First-principles data

Al3S4Cl (space group C2, #5); DFT (r2SCAN); formation energy: -1.2 eV per atom